{"compound": "tetragonal CrPdPt₂", "space_group": "P4/mmm", "method": "r²SCAN", "electric field gradient asymmetry η at the platinum nucleus": 0.14}
{"compound": "WFe5Pt6", "space_group": "Cmmm", "method": "r²SCAN + SOC", "magnetocrystalline anisotropy constant [MJ/m³]": 0.13, "magnetic anisotropy ΔE [meV per magnetic atom]": 0.028}